Within HISS, SiTaZr in No. 69 is found to have a DOS within ~0.2 eV of E_F of 0.422 states/eV per atom.
Within LDA, fcc calcium in No. 225 (-1.5% [111] uniaxial strain) is found to have a DOS within ~0.2 eV of E_F of 1.181 states/eV per atom, an average band velocity magnitude at E_F of 2.917 10⁵ m/s, a Drude ħω_p (rms average over x, y and z) of 3.143 eV, an ab-plane unscreened plasma frequency of 3.227 eV, an intraband plasma frequency ω_p (E ∥ c) of 2.969 eV and an orientation-averaged ρλ product of 15.57 10⁻¹⁶ Ω m².
WMoGe2Si2 in Amm2 was studied in r2SCAN+SOC, where its DOS within ~0.2 eV of E_F equals 0.096 states/eV per atom.
AlCTiW in No. 164 was studied in r2SCAN, where its DOS within ~0.2 eV of E_F equals 0.322 states/eV per atom.
Within MS-B86bl, GeIrMn₂ in No. 123 is found to have a DOS within ~0.2 eV of E_F of 0.599 states/eV per atom, an average band velocity magnitude at E_F of 3.240 10⁵ m/s, a DOS spin polarization near E_F of -36.63 % and a highest spin moment of any atom of 3.348 μB.
Y4CNS2 in P2/m was studied in HISS, where its DOS within ~0.2 eV of E_F equals 0.186 states/eV per atom.
Within r2SCAN, Zr6InAl in Pm-3 is found to have a DOS within ~0.2 eV of E_F of 1.091 states/eV per atom.
Within r2SCAN, PtSe in No. 160 ((0001) in-plane biaxial strain of +3%, no out-of-plane cell relaxation) is found to have a DOS within ~0.2 eV of E_F of 0.488 states/eV per atom, a total energy per atom referenced to zero strain of 28.20 meV atom⁻¹ and a mean biaxial stress (tension positive) of 7.102 GPa.